crystal	space group	case	theory	remark	result
orthorhombic TaPt$_{2}$Pd	Pmmn, #59	Ta-site Zr (Zr$_{Ta}$), 1 out of 8	HSE06	-	density of states within about 0.4 eV of the Fermi energy 0.345 states/eV per atom
lithium niobate-type ZnGeO$_{3}$	-	-	HSE06	-	computed largest spacing between adjacent energy levels near the Fermi level 3.712 eV; computed HOMO-LUMO energy gap ΔE$_{HL}$ 3.712 eV
tetragonal Ta$_{2}$Ti$_{5}$WMo$_{4}$	I4/mmm, #139	-	MACE-MPA-0 (machine-learned potential)	-	modulus of rigidity (Hill average) 30.40 GPa; polycrystalline Young's modulus (Hill) 85.44 GPa; ω$_{max}$(Γ) of the simulation cell 230.6 cm⁻¹; Poisson's ratio ν$_{H}$ in the Hill approximation 0.405; polycrystalline P-wave velocity 4.415 km/s; S-wave velocity of the polycrystalline material 1.762 km/s
monoclinic NiCu$_{2}$Al$_{2}$	Cm, #8	(010) surface plane, 7.1 Å thick film	r2SCAN+rVV10	-	work function 4.55 eV
orthorhombic SrMg$_{2}$O$_{3}$	Immm, #71	(010) surface plane, 8.3 Å thick film	HISS+SOC	-	computed band-gap energy 4.71 eV
cubic RbKCl$_{2}$	Fm-3m, #225	Rb-site Ra (Ra$_{Rb}$), 1 out of 8	r2SCAN	-	lattice parameter a 7.824 angstrom; average bond length at the dopant site (8 nearest neighbors) 3.293 angstrom; volumetric strain based on volume per atom 4.277 %
monoclinic TiSnS$_{4}$	P2$_{1}$/c, #14	(001) surface plane, 12.2 Å thick film	r2SCAN+SOC	-	electron affinity (EA) 5.35 eV
tetragonal CoPdNi$_{2}$	I-4m2, #119	-	PET-OMat-S (machine-learned potential)	-	V/N 12.0 Å3/atom
TaTiNi10	C2/m	-	AM05	-	V/N 11.1 Å3/atom
monoclinic In$_{2}$GaN$_{3}$	Cc, #9	-	vdW-DF2	-	computed largest spacing between adjacent energy levels near the Fermi level 0.397 eV; computed HOMO-LUMO energy gap ΔE$_{HL}$ 0.397 eV
WCr	-	(001)-oriented film, parent-cubic {110} orientation, with a thickness of about 13 Å	r2SCAN	-	computed band-gap energy 0.00 eV
Cu3V2O8	P21/c	-	r2SCAN+rVV10	not the ground state	max. atomic spin moment m$_{s}$ 0.678 μ_B